Simulation summary

Al6Si5 (space group R-3c) by r2SCAN+rVV10 → direction-averaged hole mass m_h (harmonic mean) 0.362 m_e
In2SnSe4 (space group C2/m) by HISS+SOC → calculated energy band gap 0.36 eV
InGa6N4Sb3 (space group Cm) by MACE-MPA-0 (machine-learned potential) (remark: without LO-TO splitting) → highest Γ-point phonon frequency 544 cm^-1
BeZnS2 (space group Pmn21) by HSE06 → calculated lowest direct band-gap energy E_dir 3.912 eV
Au2Se (space group P-3m1) by HSE03 → N(E) within ~0.2 eV of E_F 0.459 states/eV per atom, mean carrier speed at the Fermi energy 8.989 10⁵ m/s
Ge5STe4 (space group R-3m) by PBEsol (remark: doubtful: the gap is so narrow that the bands may be crossed or inverted) → calculated lowest direct band-gap energy E_dir 0.099 eV
Ca3Cd2As4 (space group C2/m) by PBEsol (remark: without LO-TO splitting) → highest Γ-point phonon frequency 215 cm^-1
AsS2 (space group C2/m) by rVV10 → volume per atom 21.8 Å³/atom